DFT results

Crystal	Case	Theory	Remark	Reaction energy (to the separated products) [eV]	Reaction energy (to the adsorbed product in its lowest form found) [eV]
Mo(110) at a terrace loading of 0.9 F/nm²	etch step *MoF5 + *F → MoF6(g) (the Mo is an adatom, and takes F from the terrace), lateral cell area of 1.12 nm²	rev-vdW-DF2//r2SCAN+rVV10	not checked against measurements; the initial surface has a lower form	4.40	1.81